Simulation summary

Co$_{3}$Ta [P6$_{3}$/mmc]
functional: DFT (PBEsol)
formation energy per atom: -0.27 eV atom⁻¹